Compound, Symmetry, Functional, Formation energy [eV per atom]
AgNiTiS3, P21/m, DFT (r2SCAN), -0.8
Hf-Pt-Zn compound HfPt3Zn2, No. 164, DFT (r2SCAN), -0.8
Sr2MgZn3Al4, P-4m2, DFT (r2SCAN), -0.2
potassium lithium magnesium chloride KLiMgCl4, No. 11, r2SCAN+rVV10, -2.1
barium hexafluorozirconate, No. 166, DFT (r2SCAN), -4.1
vacancy-ordered double perovskite cesium tin(IV) bromide, No. 225, r2SCAN+rVV10, -1.5
LuCo6Ge6, P6/mmm, DFT (r2SCAN), -0.2
Sc-Pt-Ag compound ScPtAg2, No. 139, DFT (r2SCAN), -0.6